First-principles data

MgPd5Te (space group P4/mmm, tetragonal), chlorine-on-tellurium substitution, 1 in 4 by HSE06 -> density of states within about 0.4 eV of the Fermi energy 0.229 states/eV per atom
MnFe2PdCo2 (space group P2/m, monoclinic) by PBEsol -> density of states within about 0.4 eV of the Fermi energy 0.893 states/eV per atom, degree of spin polarisation around E_F -57.67 %, maximum atom-resolved spin moment 3.408 μB
NbO (space group Pm-3m, cubic), gadolinium-on-niobium substitution, 1 in 12 by HSE06 -> density of states within about 0.4 eV of the Fermi energy 0.205 states/eV per atom, degree of spin polarisation around E_F 1.74 %, net spin magnetisation per cell 7.093 μB, maximum atom-resolved spin moment 6.865 μB
MgPd7As2Te2 (space group I4/mmm, tetragonal) by HSE06 -> density of states within about 0.4 eV of the Fermi energy 0.324 states/eV per atom
Zr2PS2 (space group R-3m, rhombohedral), chlorine-on-sulfur substitution, 1 in 14 by r2SCAN+D3(BJ) -> density of states within about 0.4 eV of the Fermi energy 0.325 states/eV per atom
Ti6AuAs2 (space group P31m), neutral Ti vacancy (6-fold site), 27-atom cell by mBEEF -> density of states within about 0.4 eV of the Fermi energy 0.860 states/eV per atom
Nb2W5C7 (space group P-6m2, hexagonal), nitrogen-on-carbon substitution (site 2 of 4), 3.57% N by SCAN+rVV10 -> density of states within about 0.4 eV of the Fermi energy 0.308 states/eV per atom
Ca3Ga4Al2 (space group C2/m, monoclinic), neutral gallium monovacancy (4-fold site), 27-atom cell by HSE06 -> density of states within about 0.4 eV of the Fermi energy 0.301 states/eV per atom
2H-NbS2 (space group P6_3/mmc, hexagonal), zinc-on-niobium substitution, 1 in 8 by optB86b-vdW (remark: doubtful: the cells may differ in a second way, such as a distortion that only some of them made, so their differences needn't come from the stated change) -> density of states within about 0.4 eV of the Fermi energy 0.619 states/eV per atom
Rh2PdZn3 (space group P4/mmm, tetragonal), neutral hydrogen interstitial defect, 24-atom cell by GAM -> density of states within about 0.4 eV of the Fermi energy 0.421 states/eV per atom
Rh3Ni (space group Fmmm, orthorhombic) by r2SCAN+rVV10 -> density of states within about 0.4 eV of the Fermi energy 1.201 states/eV per atom, degree of spin polarisation around E_F -15.61 %, maximum atom-resolved spin moment 0.918 μB
MnIr3 (space group P-6m2, hexagonal) by HSE06 -> density of states within about 0.4 eV of the Fermi energy 0.693 states/eV per atom
In3Te4 (space group R-3m, rhombohedral), arsenic-on-indium substitution (site 1 of 2), 1 in 12 by SOGGA -> density of states within about 0.4 eV of the Fermi energy 0.294 states/eV per atom
Sc4InGeC2 (space group P-6m2) by optB88-vdW -> density of states within about 0.4 eV of the Fermi energy 0.435 states/eV per atom
Sc2TiZnN (space group P2/m, monoclinic), aluminum-on-zinc substitution, 1 in 6 by r2SCAN -> density of states within about 0.4 eV of the Fermi energy 0.509 states/eV per atom
Ta3Sn (space group P4/mmm), neutral Ta vacancy (site 1 of 2), 32-atom cell by mBEEF -> density of states within about 0.4 eV of the Fermi energy 0.714 states/eV per atom
Nb5Si2P (space group Fmmm, orthorhombic), germanium-on-silicon substitution, 1 in 8 by r2SCAN+rVV10 -> density of states within about 0.4 eV of the Fermi energy 0.485 states/eV per atom
BaLaSiGe (space group Cmc2_1, orthorhombic) by PBEsol -> density of states within about 0.4 eV of the Fermi energy 0.671 states/eV per atom, enthalpy of mixing ΔH_mix from the Cmcm end members BaLaSi2 and BaLaGe2 7.412 meV atom⁻¹
1T'-TaTe2 (space group C2/m, monoclinic), titanium-on-tantalum substitution (site 1 of 2), 1 in 9 by rVV10 -> density of states within about 0.4 eV of the Fermi energy 0.487 states/eV per atom
Ti4ZnInO2 (space group P-6m2), neutral Zn-on-Ti antisite (site 2 of 2), 32-atom cell by PBEsol -> density of states within about 0.4 eV of the Fermi energy 0.614 states/eV per atom
Mg3Cu2Zn2P4 (space group P-3m1, trigonal) by TM -> density of states within about 0.4 eV of the Fermi energy 0.071 states/eV per atom
YNi4SnAl2 (space group C2/m, monoclinic) by BEEF-vdW -> density of states within about 0.4 eV of the Fermi energy 0.654 states/eV per atom
ordered Hf2Se0.5S0.5 (space group P-6m2, hexagonal), neutral selenium-on-sulfur antisite defect, 24-atom cell by HSEsol -> density of states within about 0.4 eV of the Fermi energy 0.361 states/eV per atom
LaScZn4 (space group F-43m), Y substituting for Sc, 1 in 4 by HSE06 -> density of states within about 0.4 eV of the Fermi energy 0.496 states/eV per atom
TiFeH (space group Pmma) by SOGGA11 -> density of states within about 0.4 eV of the Fermi energy 0.717 states/eV per atom
MgLa4Zn (space group P4/mmm) by r2SCAN -> density of states within about 0.4 eV of the Fermi energy 1.157 states/eV per atom
TaNbSi2P2 (space group P4mm, tetragonal), sulfur-on-phosphorus substitution (next to 4 Nb, 4 P and 1 Ta), 1 in 16 by HSE06 -> density of states within about 0.4 eV of the Fermi energy 0.187 states/eV per atom
Sn3CuO4, nanosheet by HSE06 -> density of states within about 0.4 eV of the Fermi energy 0.074 states/eV per atom
CoNi6Ge4 (space group P3m1, trigonal) by HSE06 -> density of states within about 0.4 eV of the Fermi energy 0.359 states/eV per atom
La3Co2In4 (space group P3, trigonal), neutral lanthanum monovacancy, 27-atom cell by HSE06 -> density of states within about 0.4 eV of the Fermi energy 0.343 states/eV per atom, degree of spin polarisation around E_F -9.31 %, net spin magnetisation per cell 7.814 μB, maximum atom-resolved spin moment 2.014 μB
diamond-cubic Ge (space group Fd-3m, cubic) by r2SCAN -> density of states within about 0.4 eV of the Fermi energy 0.028 states/eV per atom
C15 TiCr2, silver-on-titanium substitution, 25% Ag by AM05 -> density of states within about 0.4 eV of the Fermi energy 1.034 states/eV per atom